Calculations on B6O (space group R-3m) with HSE06 hybrid DFT yield a calculated least direct gap of 2.80 eV.

With HSE06 hybrid DFT, we obtain for high-temperature LiBH$_4$ a calculated least direct gap of 8.49 eV.

When SnTe (NaCl type, Fm-3m) is measured, the band gap is 0.18 eV (at L). With HSE06 hybrid DFT, we obtain for orthorhombic SnTe (space group Pnma) a calculated least direct gap of 0.73 eV.

Calculations on cubic TaRuSb (space group F$\bar{4}$3m) with r2SCAN meta-GGA yield a calculated least direct gap of 2.15 eV.